Simulation summary

crystal; space group; case; measured; method; remark; result
NbO₉Sr₃Ta₂; P3̄m1, No. 164; -; -; PW91; -; average DOS within approximately ±0.4 eV of the Fermi level 0.229 states/eV per atom
Fe; Fm3̄m, No. 225; (110) slab, 10.8 Å film; Fe (phase not stated): work function = 4.5 eV (single crystal, (110) face, stepped surface); PW91; doubtful; vacuum work function 4.11 eV
Al₂GaInN₄; Pm, No. 6; -; -; HSE06@PBE; -; theoretical bandgap energy 2.73 eV
Bi₂CdK₂Zn; P6̄m2, No. 187; (112̄0) slab, 9.6 Å film; -; DFT (PBE); -; electron affinity (EA) 3.12 eV